Calculated properties

amorphous indium zinc oxide with an atomic In:Zn ratio of 5:1, In atom (bonded to 5 O; 3.71 Å from the defect) at an O vacancy (charge 0; the missing O was bonded to 3 In and 1 Zn; nearest metals In at 2.0 Å, In at 2.2 Å, In at 2.5 Å, Zn at 3.3 Å and In at 3.5 Å)
functional: DFT (r2SCAN)
remark: such values missed their lab check, which had only other elements; a learned potential made the glass; it may ionize in a larger cell; the sign means little, as η is near 1
C_Q(¹¹⁵In): 117 MHz
EFG asymmetry parameter η: 0.98

amorphous indium gallium oxide with an atomic In:Ga ratio of 2:1, In atom (bonded to 5 O; to 6 O without the defect; 2.87 Å from the defect) at an O vacancy with one H 4.1 Å away (charge -1; as H on metal; the missing O was bonded to 1 In and 2 Ga; the metals nearest to the vacant site are In at 1.6 Å, In at 1.6 Å, In at 2.9 Å, In at 3.2 Å and Ga at 3.5 Å)
functional: DFT (r2SCAN)
remark: such values missed their lab check, which had only other elements; a learned potential made the glass; metals trap two of the electrons, and in HSE06 such forms are almost never as stable as charge +1
C_Q(¹¹⁵In): 294 MHz
EFG asymmetry parameter η: 0.61

amorphous indium gallium oxide with an atomic In:Ga ratio of 3:1, In atom (neighbours O at 2.08, 2.14, 2.19, 2.22, 2.22 and 2.23 Å; nearest metal In at 3.15 Å; 2.58 Å from the defect) at interstitial H (charge +1; as a hydroxyl; nearest metals In at 2.6 Å, In at 2.6 Å, In at 2.6 Å, In at 2.8 Å and In at 3.2 Å)
functional: HSE06 on r2SCAN geometries
remark: such values missed their lab check, which had only other elements; a learned potential made the glass; includes a lasting rearrangement of the glass
C_Q(¹¹⁵In): -125 MHz
EFG asymmetry parameter η: 0.85

amorphous indium zinc oxide with an atomic In:Zn ratio of 2:1, In atom (bonded to 6 O; 3.37 Å from the defect) at an O vacancy with one H 3.3 Å away (charge -1; as H on metal; the missing O was bonded to 3 In and 1 Zn; the metals nearest to the vacant site are In at 1.8 Å, In at 1.9 Å, In at 2.0 Å, In at 3.4 Å and In at 3.5 Å)
functional: LAK on r2SCAN geometries
remark: such values missed their lab check, which had only other elements; a learned potential made the glass; metals trap two of the electrons, and in HSE06 such forms are almost never as stable as charge +1
C_Q(¹¹⁵In): -190 MHz

a-In–Ga–Zn–O with cation ratio In:Ga:Zn = 4:1:1, In atom (bonded to 6 O; 2.85 Å from the defect) at interstitial H (charge -1; as a hydroxyl; nearest metals Ga at 2.4 Å, In at 2.7 Å, In at 2.7 Å, In at 2.9 Å and In at 3.1 Å)
functional: DFT (r2SCAN)
remark: such values missed their lab check, which had only other elements; a learned potential made the glass; metals trap two of the electrons, and in HSE06 such forms are almost never as stable as charge +1; includes a lasting rearrangement of the glass
C_Q(¹¹⁵In): -285 MHz
EFG asymmetry parameter η: 0.62

a-In–Ga–Zn–O with cation ratio In:Ga:Zn = 10:1:1, In atom (bonded to 6 O; 3.31 Å from the defect) at an O vacancy with one H 3.1 Å away (charge -1; as H on metal; the missing O was bonded to 4 In; the metals nearest to the vacant site are In at 1.7 Å, In at 1.9 Å, In at 2.2 Å, In at 3.1 Å and In at 3.7 Å)
functional: DFT (r2SCAN)
remark: such values missed their lab check, which had only other elements; a learned potential made the glass; it may ionize in a larger cell; metals trap two of the electrons, and in HSE06 such forms are almost never as stable as charge +1
C_Q(¹¹⁵In): 155 MHz
EFG asymmetry parameter η: 0.37